Simulation summary

formula & system & theory & remark & log_10 r for barrier crossing from the gas phase (r in s⁻¹ per unoccupied site, p = 1 Torr, T = 100 °C) & log_10 r for barrier crossing from the gas phase (r in s⁻¹ per unoccupied site, p = 1 Torr, T = 200 °C) & log_10 r for barrier crossing from the gas phase (r in s⁻¹ per unoccupied site, p = 1 Torr, T = 300 °C) & log_10 r for barrier crossing from the gas phase (r in s⁻¹ per unoccupied site, p = 1 Torr, T = 400 °C) & base-10 logarithm of the forward reaction rate constant (s⁻¹) from the adsorbed complex at 100 °C & base-10 logarithm of the forward reaction rate constant (s⁻¹) from the adsorbed complex at 200 °C \\
\hline
(101) face of α-cristobalite (SiO$_2$) bearing 4.9 single silanols (≡Si–OH) per square nanometre & reaction O-SiHCl2* + NH3 → O-SiCl2(NH2)* + H2 (co-reactant's ligand exchange; following O-H* + SiHCl3 → O-SiHCl2* + HCl; the grafted Si is bonded to one O of the surface), 1.63 nm² cell & transition-state theory on HSE06-D3(BJ)//r2SCAN+rVV10 with a ωB97M-V cluster correction & r2SCAN+rVV10 missed its lab check on barriers & -11.8 & -9.1 & -7.4 & -6.1 & -8.4 & -4.1 \\